Calculated properties

r2SCAN+rVV10 gives ZrN (100) surface, bare before adsorption, with 7.2 × 10¹⁴ Br atoms/cm² adsorbed (cell area 0.84 nm²) a work function of 5.47 eV and a Φ(modified) − Φ(unmodified) of 3.19 eV.

r2SCAN+rVV10 gives dicobalt hexacarbonyl tert-butylacetylene adsorbed on bare Si0.5Ge0.5(100), with buckled dimers (p(2×2)) (associative (non-dissociative) adsorption at 0.41 nm⁻²) (remark: partly dissociated, with a bond stretched by over 18%; one random arrangement of the alloy) an adsorbate charge state from Bader charge analysis (net charge, electron gain negative) of -1.49 e and a vacuum energy level shift on adsorption of 0.05 eV.

HSE predicts that interstitial Ru in alpha-Al2O3 (R-3c) (charge +1, spin 1/2, about Ci symmetry) has a net spin magnetization summed over all Al sites of 0.00 electrons, a net spin magnetization summed over all O sites of 0.23 electrons and a net spin magnetization summed over all Ru sites of 0.77 electrons.

HISS gives near-interface C dangling bond (Si3 backbonds) + OH, SiO2 on polar 4H-SiC (depth 0.9 Å in the 4H-SiC, SiO2 on C-face (000-1), interface 2) (remark: one site in one model; the site was built around H, so may be tight; a lower structure may be missing; its depth differs with its charge; not checked against measurements) an Eb (positive if bound) relative to an isolated OH radical at fixed charge 0 of 2.67 eV, a binding energy (positive if bound) relative to a free OH radical (Fermi level at the VBM of 4H-SiC) of 2.67 eV, a binding energy (positive if bound) relative to a free OH radical (Fermi level at mid-gap of 4H-SiC) of 2.67 eV and a binding energy (positive if bound) relative to a free OH radical (Fermi level at the CBM of 4H-SiC) of 1.27 eV.

r²SCAN predicts that Zn-Sn codoped zincblende AlN with 4.17% and 4.17% of the cations replaced, respectively (zero stress, one Al44Zn2Sn2N48 special quasirandom structure (SQS)) (remark: not checked against measurements) has a cell length a of 4.403 Å.

PBE0-D3(BJ)//ωB97X-D3(BJ) gives the product complex (PC) for the ligand exchange Al(CH3)2Cl(g) + SnCl4(g) → Al(CH3)Cl2(g) + Sn(CH3)Cl3(g) (spin singlet) (remark: not checked against measurements) a H_rel (298 K, separated reactants as zero) of -151.2 kJ/mol.

r²SCAN predicts that an In atom (bonded to 6 O; 3.26 Å from the defect) at interstitial H (charge +1; as a hydroxyl; nearest metals In at 2.6 Å, In at 2.6 Å, Zn at 2.7 Å, In at 2.8 Å and In at 3.3 Å) in a-InGaZnO (In:Ga:Zn = 10:1:1) (remark: such values missed their lab check, which had only other elements; a learned potential made the glass) has a ¹¹⁵In NQCC (C_Q) of -218 MHz and a ηQ of 0.74.

rev-vdW-DF2 predicts that an ordered monolayer of the aminosilane C11H19NSi (O-H* + R-SiMe2(NMe2) → O-SiMe2R* + HNMe2, R = benzyl) on 4H-SiC(0001), with one OH on each top Si atom (2.44 molecules per square nanometre, with 1 in the computational cell) (remark: this kind of calculation missed its lab check; on the hexagonally stacked one of this polytype's two terraces; such tilts were far too large) has a chain tilt angle from the surface normal of 6 deg.

HSE06 on r2SCAN geometries gives the recoil ejection of Si2HF3 from the surface of Si(111), with one H on each top Si atom, then modified (added HF: 2.6 per nm²) (kick along the outward normal to the group Si2HF3 as a whole, which has 2 Si-Si bonds to the surface and whose Si lies 2.96 Å below the highest atom, 1.15 nm² cell at 0 K) (remark: the same calculation in r2SCAN missed its lab check on differences between elements' cohesive energies) an E_removal (neutral Si2HF3 to infinite separation, unrelaxed) of 4.91 eV.

optB86b-vdW on r2SCAN geometries gives vacancy-mediated migration of osmium in CMo2 (No. 60) (replacing molybdenum, paired with a molybdenum vacancy, with a < c < b) (remark: not checked against measurements; activation energies built on it missed their lab check) an in-plane migration barrier, (010) plane of 2.75 eV, an upper bound on the migration barrier for three-dimensional diffusion of 2.89 eV and a maximum saddle-point energy of the dopant-moving jumps, with the lowest dopant–vacancy pair as zero of 2.48 eV.

PBEsol ΔSCF on r2SCAN+rVV10 geometries gives a Si atom (in H6NSi3; bonded to 2 H and N, and to N of the surface; Si-N 1.72 Å, Si-surface N 1.69 Å) of reacted trisilylamine (split into H6NSi3 (on N and Si) and 3 × H (on Si)) on bare β-Si3N4 (0001) surface (adsorbed at a surface density of 0.67 × 10¹⁴ per cm²) (remark: its lab check passed, but had no case like this; the surface is metastable, as it has a lower form; other products may be lower) a Si 2p3/2 BE (vs. E_vac of the adsorbate-free surface, one-point calibration to experiment) of 107.74 eV and a Si 2p3/2 core-level shift with respect to the substrate line of 1.01 eV.

harmonic transition-state theory on rev-vdW-DF2 predicts that the reaction TiCpCl3* → TiCl3* + (Cp)* on Al-terminated Al3Ti(110) precovered with 17.1 H per nm² (A = 1.4 nm²) (remark: this method missed its lab check on clean surfaces' barriers; the layer rearranges into a higher form than its reference, and a lower one may exist; the search may have missed a lower arrangement of the layer; the path may rise further; only an estimate, as no saddle converged; may be too fast, as any rise to the separated fragments isn't counted) has a lg(k_fwd/s⁻¹) at 200 °C of -1.0, a lg(k_fwd/s⁻¹) at 300 °C of 1.4 and a lg(k_fwd/s⁻¹) at 400 °C of 3.1.

PBEsol ΔSCF on r2SCAN+rVV10 geometries predicts that a Ru atom (in HORu; bonded to O, and to O of the surface) of the adsorbed product of the step O-Ru(C5H5)* + H2O + H2O → O-Ru(OH)* + CpH + H2O (earlier: RuCp2 binds at O-H and loses Cp as CpH) on α-cristobalite SiO2 (101) with silanol number αOH = 4.9 nm⁻² (single silanols) (adsorbed at a surface density of 0.61 × 10¹⁴ per cm²) (remark: not checked against measurements; the product may have lower forms; less sure, as electrons probably drifted into a level that the hole pulls down; about the mean of a spin-split line; functionals disagree widely; less sure for a transition metal in a compound) has a core-level Ru 3d5/2 binding-energy shift (relative to Ru bonded to 10 C in gaseous RuCp2) of 2.05 eV.

r2SCAN+rVV10 gives one H2 molecule in amorphous WO3 network (at one supercell's bottleneck, with a closest H–O contact of 3.09 Å and its centre 3.45 Å from the nearest atom of the empty host) (remark: not checked against measurements; a learned potential made the glass; its cells are open ones, with large voids; the top is approximate, as no saddle converged) a permeation activation energy EP (maximum along the most favorable pathway through the glass, measured from the free gas) of -0.03 eV, a diffusion barrier (highest point on the lowest-barrier path through the glass, relative to the lowest-energy site) of 0.12 eV and a change in the permeation barrier due to zero-point motion of 0.03 eV.

ωB97M-V/C-PCM//B3LYP-D4 predicts that the HF2⁻-induced splitting of the Si–Si linkage in Si(SiH3)2F-SiH3 (a molecular model of silicon) in water with NH4⁺ present (1 M pre-complexed etchant, +3 explicit H2O, associative route) (remark: this method missed its lab check) has an activation free energy at 25 °C (largest rise from the reactants or any earlier minimum) of 95.9 kJ/mol and a log10(k_Eyring/s⁻¹) per bond at 25 °C with 1 mol/L pre-associated etchant of -4.0.

binary-encounter-Bethe (BEB) theory on G0W0 levels//ωB97X-D3(BJ) predicts that gaseous GaCpMe2 (name: (cyclopentadienyl)dimethylgallium) (remark: not checked against measurements) has an electron-impact ionisation rate coefficient for Maxwellian electrons at kT = 2 eV of 9e-16 m³/s, an electron-impact ionisation rate coefficient for Maxwellian electrons at kT = 3 eV of 6e-15 m³/s, an electron-impact ionisation rate coefficient for Maxwellian electrons at kT = 5 eV of 3.4e-14 m³/s and an electron-impact ionisation rate coefficient for Maxwellian electrons at kT = 10 eV of 1.6e-13 m³/s.

HSE06 ΔSCF on r2SCAN+rVV10 geometries gives a C atom (bonded to 2 H, C and P) of intact adsorbed BuPO3H2 on monoclinic ZrO2(-111) hydroxylated to 4.5 bridged OH groups/nm² (adsorbed at a surface density of 0.75 × 10¹⁴ per cm²) (remark: its lab check passed, but had no case like this; at best metastable, as a reacted form is lower) a C 1s BE (vs. E_vac of the adsorbate-free surface, one-point calibration to experiment) of 290.09 eV.

r²SCAN predicts that CaO (No. 225) (fully relaxed (111)[11-2] shear deformation) (remark: past the first instability in r2SCAN) has a strain normal to the shear plane at 42% shear strain of 11.7 %, a strain normal to the shear plane at 45.5% shear strain of 13.2 %, a strain normal to the shear plane at 49% shear strain of 14.6 % and a strain normal to the shear plane at 52.5% shear strain of 16.0 %.

RPBE gives Pt/Al(111) (single adatom, 1.5% biaxial tensile strain) (remark: the same calculation in r2SCAN+rVV10 missed its lab check on metal adatoms; the adatom is metastable, as it's lower once it enters or rearranges the surface) an Ead, free-atom reference (negative for exothermic adsorption) of -5.743 eV.

r2SCAN+rVV10 predicts that the (110) face of W carrying half a monolayer of O adatoms in threefold hollows with 2×1 periodicity, following adsorptive uptake of 14.2 F per nm² (cell area 1.13 nm²) (remark: a rebuilt layer, which a real surface needn't reach) has a mean net atomic charge (Bader) before modification, surface W that gains 1 added F neighbors of 0.54 e, a post-modification mean Bader charge of surface W bound to 1 added F of 0.81 e, a mean bond distance ⟨r⟩ before surface treatment for the surviving backbonds to O and W of a surface W atom to which the treatment attaches 1 F of 2.585 Å and a post-modification mean length of intact back-bonds to O and W at surface W sites with 1 added F of 2.574 Å.

ωB97X-D3(BJ) predicts that the gas-phase oxidative addition IrH(PF3)3 + SiH2Cl2 → IrH(SiH2Cl)Cl(PF3)3 (remark: the path may end in a higher isomer of the product) has an entropy of reaction at 298 K and 1 bar of -194.6 J/(mol K) and a ΔZPE_rxn of 7.3 kJ/mol.

DD-r2SCAN gives a tantalum dopant on a gallium site (TaGa) in CuAu-I ordered In0.5Ga0.5As (spin state with total moment 0 μB for defect charge +2 and 1 μB for defect charge +1) (remark: such barriers missed their lab check, and real ones can be far lower) a classical thermal barrier for electron capture from the 1D configuration-coordinate model, starting charge state +2 of 0.32 eV, a Marcus activation energy for electron capture by the defect in charge state +2 of 0.32 eV, a height of the crossing point above the initial-state minimum in the configuration coordinate diagram, hole capture at q = +1 of 0.00 eV and a nonradiative hole capture barrier in the Marcus approximation, charge state +1 before capture of 0.00 eV.

HSE predicts that Zn on the Si site near the a-SiO2/a-InGaZnO4 heterointerface (interface model 2) (a-SiO2 side, 1.6 Å from interface 2, site with 4 O nearest neighbors) (remark: one site in one model; shallow levels aren't counted; includes a wider rearrangement of the stack) has a q(EF = E_VBM), a-InGaZnO4 of 2 e and an equilibrium defect charge in the n-type limit, EF = EC of amorphous InGaZnO4 of -2 e.

ωB97M-V/SMD//B3LYP-D4 gives the aqueous cleavage of the Si-C bond of SiF3-CH=CH2 (a cluster model of a low-k film, as made or after a plasma) by water (microsolvated by 3 additional waters, in pure water, associative channel) (remark: this method missed its lab check) a gas-phase electronic term ΔE‡_gas of the Gibbs energy of activation at 25 °C of 111.4 kJ/mol, a continuum solvation contribution to ΔG‡ at 25 °C of -36.0 kJ/mol, a vibrational zero-point term in the activation Gibbs energy at T = 25 °C of -3.8 kJ/mol, a thermal enthalpy term in the activation free energy at 25 °C of -2.4 kJ/mol and an entropic contribution (−TΔS‡) to the Gibbs free energy of activation at 25 °C of 48.5 kJ/mol.